We ran transition-state theory on HSE06-D3(BJ)//r2SCAN+rVV10 on the reaction N-H* + Hf(NO3)4 → N-Hf(NO3)3* + HNO3 at a full inhibitor layer of acetic acid (bound by AcOH + NH2* → C2H3O2* + NH3; 4.3 per nm²) on a-Si$_{3}$N$_{4}$ slab terminated by NH$_{2}$ (4.3 nm⁻²) and NH (4.3 nm⁻²) (1.16 nm² supercell, gas pressure 10 Pa) (remark: not checked against measurements; from a constrained structure, not a true saddle; its edge-sharing tetrahedra may be unusually reactive; one patch of a glass that a learned potential made; the slab has a lower form; with estimated vibrations) and found that its log10 of the site-normalized net reaction rate in s⁻¹ at 150 °C, with competing channels neglected is -13.4, its log10 of the site-normalized net reaction rate in s⁻¹ at 250 °C, with competing channels neglected is -11.5 and its log10 of the site-normalized net reaction rate in s⁻¹ at 350 °C, with competing channels neglected is -10.3.
We ran optB88-vdW//PBE0-D3(BJ) on the gas-phase reaction Al(C2H5)2(CH3) → AlH(C2H5)(CH3) + C2H4 (remark: the same calculation in ωB97M-V missed its lab check) and found that its 298 K enthalpy of reaction is 110.4 kJ mol⁻¹.